Calculated properties

Compound & System & Functional & Remark & Result \\
\hline
amorphous SiO2 with 4.1 OH per 100 Å² of surface & reaction O-H* + AlMe2(OiPr) → O-AlMe(OiPr)* + CH4 (AlMe2(OiPr) = isopropoxodimethylaluminium) at a full inhibitor layer of (dimethylamino)trimethylsilane (bound by SiMe3(NMe2) + H* → SiC3H9* + C2H7N; 2.8 per nm²), less one molecule per cell,, in-plane cell area 1.45 nm² & rev-vdW-DF2//r2SCAN+rVV10 & not checked against measurements; one patch of a glass that a learned potential made; the separated products may be too high; the slab has a lower form & reaction energy from the separated reactants to the separated products -1.87 eV \\
Cl_O in a-InGaZnO4 & oxygen site, original nearest neighbors: Zn 1.97 Å, In 2.06 Å, In 2.20 Å, In 2.21 Å & HISS & a learned potential made the glass; not checked against measurements; one site in one model & (+/−) level's depth below the conduction band minimum -0.02 eV \\
second intermediate in the aqueous cleavage of the Si-N bond of SiCl(OH)2-NHSiH3 (a cluster model of nitride with leftover Cl) by water (helped by H3PO4) & 3 further explicit waters, etchant at 1 mol/L, associative path; at this point: adduct & ωB97M-V/SMD//B3LYP-D4 & - & Si-N Wiberg bond order (bond to the leaving group) 0.47; charge of the central Si in Knizia's intrinsic atomic orbital scheme 1.76 e; q_IAO(leaving N) -0.94 e \\
CHCHCHC* → CHCHC* + CH* on Ru(0001) & - & RPBE//rev-vdW-DF2 & - & E_a from the adsorbed reactant 0.84 eV \\